First-principles data

According to r2SCAN+rVV10, (001)-oriented polar orthorhombic Hf₀.₅Zr₀.₅O₂ (space group Pca2_1) between short-circuited (110)-oriented tungsten electrodes (8 cation planes thick, ordered alloy, bcc W strained to fit the film, abrupt single-domain model, polarization counted from cubic fluorite, with Nb in place of all the outermost cations and 1/2 O added for each outermost cation at its top interface, polarized toward the top interface) (remark: not checked against measurements) has an electric field across the film thickness (negative when opposing the polarisation) of 0.6 MV/cm.
According to LDA on r2SCAN+rVV10 geometries, the MoN(0001)/w-Al₀.₈₆Sc₀.₁₄N(0001)/MoN(0001) junction in short circuit with N termination of both electrodes (film thickness: 8 cation planes, alloy order: zigzag minority-cation chains, electrodes: NiAs-type MoN strained to the film, interfaces: abrupt, single domain) (remark: not checked against measurements; an electrode reconstructed; sensitive to spin) has an electric field across the film thickness (negative when opposing the polarisation) of 3.8 MV/cm.
According to RPBE on r2SCAN+rVV10 geometries, a shorted capacitor of polar (Pca21) Hf0.5Zr0.5O2 (001) between Mo(110) electrodes (8 cation planes thick, ordered alloy, bcc Mo strained to fit the film, abrupt single-domain model, polarization counted from cubic fluorite, with 1/6 O removed for each outermost cation at its top interface, polarized toward the top interface) (remark: not checked against measurements) has an electric field across the film thickness (negative when opposing the polarisation) of 0.3 MV/cm.